Simulation summary

Calculations on bis(ethylcyclopentadienyl)ruthenium adsorbed on a full inhibitor layer of 2,2,6,6-tetramethyl-3,5-heptanedione (enol) (bound by Hthd → C11H19O2* + ½ H2; 1.7 per nm²), less one molecule per cell, on clean TiN(100) (1.78 nm² cell) with r2SCAN+rVV10 yield a shortest distance from the molecule's H to the surface's Ti of 2.39 angstrom, a vertical position of the precursor's Ru atom relative to the topmost non-hydrogen atom of the unperturbed layer, positive above of -0.8 angstrom and a net Bader charge of the adsorbed molecule of -0.06 e.